We ran r2SCAN+rVV10 with HSE06 band edges on a Sn(100)/Al2O3(01−12) (corundum structure) stack and found that its electron barrier is 3.95 eV.

We ran r2SCAN+rVV10 with HSE06 band edges on P63/mmc Sm(0001) on Cmcm YBO3(100) (remark: this method failed a lab check: a barrier's change between two metals on one substrate; 4f levels left out) and found that its electron barrier is 2.20 eV and its hole barrier is 4.91 eV.

When a film of HfH2(101) on AlGa3N4(010) [wurtzite (11-20)] is calculated with r2SCAN+rVV10 with HSE06 band edges (remark: this method failed a lab check: a barrier's change between two metals on one substrate), the electron barrier is 1.32 eV and the hole barrier is 2.41 eV.

When a film of ScPd3(100) on NaHoS2(10-14) is calculated with r2SCAN+rVV10 with HSE06 band edges (remark: this method failed a lab check: a barrier's change between two metals on one substrate; 4f levels left out), the electron barrier is 0.736 eV and the hole barrier is 2.37 eV.

When a film of Ag(111) on ScTaO4(110), fit 2 is calculated with r2SCAN+rVV10 with HSE06 band edges (remark: this method failed a lab check: a barrier's change between two metals on one substrate), the electron barrier is 1.89 eV and the hole barrier is 3.91 eV.

Experiment gives Pt on Ge a Schottky barrier for electrons of 0.57 eV (n-type, ideality factor 1.08, I-V). When Pt in contact with Ge(110) is calculated with r2SCAN with HSE06 band edges, the electron barrier is 0.622 eV and the hole barrier is 0.0304 eV.

When ReSi in contact with Si(110) is calculated with r2SCAN with HSE06 band edges, the electron barrier is 0.562 eV and the hole barrier is 0.557 eV.

We ran r2SCAN+rVV10 with HSE06 band edges on a film of MgAu(111) on BaAl2O4(0001) (remark: this method failed a lab check: a barrier's change between two metals on one substrate) and found that its electron barrier is 0.454 eV and its hole barrier is 5.18 eV.

We ran r2SCAN+rVV10 with HSE06 band edges on a film of Au(110) on CdCN2(01-12) (remark: this method failed a lab check: a barrier's change between two metals on one substrate) and found that its electron barrier is 2.10 eV and its hole barrier is 1.49 eV.

We ran r2SCAN+rVV10 with HSE06 band edges on a film of AcH2(110) on tetragonal PbTiO3(100) (remark: this method failed a lab check: a barrier's change between two metals on one substrate) and found that its electron barrier is 0.177 eV and its hole barrier is 2.68 eV.

When a film of Ag(110) on Li2AgSb(110), fit 2 is calculated with r2SCAN+rVV10 with HSE06 band edges (remark: this method failed a lab check: a barrier's change between two metals on one substrate), the electron barrier is 0.865 eV and the hole barrier is -0.200 eV.

When Fm-3m Cu(100) on Fm-3m BaO(100) is calculated with r2SCAN+rVV10 with HSE06 band edges (remark: this method failed a lab check: a barrier's change between two metals on one substrate), the electron barrier is 0.951 eV and the hole barrier is 2.28 eV.